Computed values

1. elementary step SiH3N(CH3)2* → SiH2N(CH3)2* + H* at the Si/Ti-terminated (0001) surface of Ti5Si3: rev-vdW-DF2 (remark: not checked against measurements; the program warned about an electronic state) surface reaction energy ΔE, each adsorbate in its own cell -1.21 eV
2. α-cristobalite SiO2(101) surface with 4.9 single silanol groups/nm², reaction O-AlBr2* + NH3 → O-AlBr(NH2)* + HBr (co-reactant's ligand exchange; following O-H* + AlBr3 → O-AlBr2* + HBr; the grafted Al is bonded to one O and one OH of the surface), 1.63 nm² cell: HSE06-D3(BJ)//r²SCAN+rVV10 (remark: not checked against measurements) reaction energy from separated reactants to separated products at the most favorable site found 0.75 eV
3. B/P co-doped amorphous silica (3 B and 2 P per 14 Si, Si28B6P4O75 supercell), reaction Si-O + CH3OH → Si-OCH3 + H-O of one molecule with one Si-O bond, at one 1.61 Å bond picked as typical, with the attacked Si bonded to 4 O, and the leaving O to 2 Si at an angle of 137° to the bond: r²SCAN on r²SCAN+rVV10 geometries (remark: the same calculation in r2SCAN+rVV10 missed its lab check on reaction energies; the glass is a bond-switching model) ΔEr with respect to the isolated gas molecule and the empty glass host (exothermic if < 0) 0.87 eV
4. the reaction CCCO* → C2* + CO* on Rh(100): r²SCAN+rVV10//rev-vdW-DF2 (remark: not checked against measurements) surface reaction energy ΔE, each adsorbate in its own cell -0.52 eV
5. MgF2(110), ligand transfer F* + HBr → Br* + HF, which hands Br to a top Mg atom (originally bonded to 5 F), 1.58 nm² cell: ωB97M-V//r²SCAN+rVV10 (remark: not checked against measurements; the ligand ends on another atom) energy of the separated products relative to the separated reactants 0.35 eV
6. the reaction AlH(acac)* → AlH* + acac* on Al/Cu-terminated θ-CuAl2(101), acac: acetylacetonate: RPBE//rev-vdW-DF2 (remark: this method puts whole depositions too far uphill) surface reaction energy ΔE, each adsorbate in its own cell 0.19 eV
7. the reaction CH3CH2I* → CH2CH2I* + H* on Mo(110) precovered with 10.7 F per nm², 1.12 nm² cell: rev-vdW-DF2 (remark: not checked against measurements; the layer rearranges into a higher form than its reference, and a lower one may exist; an adsorbed state may be short-lived; the layer has a lower arrangement that the search missed) surface reaction energy ΔE, each adsorbate in its own cell -0.09 eV
8. decomposition of adsorbed CH3CCHC to adsorbed CH2CCHC and adsorbed H on silicon-terminated HfSi(210) (indexed with b < c < a): optB88-vdW//rev-vdW-DF2 (remark: not checked against measurements) surface reaction energy ΔE, each adsorbate in its own cell 0.35 eV
9. elementary step PFO* + * → PF* + O* on Pt(111): r²SCAN+rVV10//rev-vdW-DF2 (remark: not checked against measurements) surface reaction energy ΔE, each adsorbate in its own cell 0.59 eV
10. otherwise clean GaP(110), reaction Cl* + H* → HCl(g) (recombinative desorption) at two bonded surface atoms (Ga-Cl and P-H), 1.25 nm² cell: r²SCAN+rVV10 (remark: not checked against measurements) reaction energy to the separated products 1.59 eV, surface reaction energy before desorption of the gaseous product 1.22 eV, gaseous product desorption energy 0.37 eV
11. β-Si3N4(0001) with 6.0 Cl and 6.0 NH per nm², etch step (*N)2(*NH)SiCl + HCl(g) + H2O(g) → (*N)2SiCl2···*NH2 + H2O(g) (HCl adding across the Si-N back bond (to *NH), with H2O as the proton's relay), 1.50 nm² cell: r²SCAN+rVV10 (remark: not checked against measurements; the by-product is still bonded) E(adsorbed products) − E(separated reactants) 1.38 eV, desorption energy of the gas-phase product 0.38 eV
12. the reaction CH3OH* → CH3O* + H* on Ir(211) precovered with 12.8 F per nm², 1.09 nm² cell: optB88-vdW//rev-vdW-DF2 (remark: not checked against measurements; the layer rearranges into a higher form than its reference, and a lower one may exist) surface reaction energy ΔE, each adsorbate in its own cell 1.27 eV
13. elementary step CH2* → CH* + H* at the Co/Si-terminated (110) surface of CoSi2: RPBE//rev-vdW-DF2 (remark: not checked against measurements) surface reaction energy ΔE, each adsorbate in its own cell 0.45 eV
14. adsorbate-free TiN(100), reaction CoCp2 → Co(C5H5)* + C5H5* (dissociative adsorption), 1.16 nm² cell: r²SCAN+rVV10 (remark: not checked against measurements) E_rxn (product vs. separated reactants) -1.97 eV, reaction energy at the most stable site found, from separated reactants to product -2.70 eV
15. the reaction Ta((CH3)3CN)(N(CH3)2)* → Ta(N(CH3)2)* + (CH3)3CN* on Al-terminated Al3Ta(110) precovered with 17.2 Al per nm², 1.4 nm² cell: r²SCAN+rVV10//rev-vdW-DF2 (remark: this method puts whole depositions too far uphill; the surface itself rearranges; an adsorbed state may be short-lived) surface reaction energy ΔE, each adsorbate in its own cell -0.10 eV
16. the reaction Si3H8* + F* → SiH3SiH2SiH2* + HF* on Si-terminated IrSi(011) (axes b < a < c) precovered with 5.1 F per nm², 1.57 nm² cell: RPBE//rev-vdW-DF2 (remark: not checked against measurements; an adsorbed state may be short-lived; it may split as it lands; the surface itself rearranges; the layer rearranges into a higher form than its reference, and a lower one may exist) surface reaction energy ΔE, each adsorbate in its own cell -1.10 eV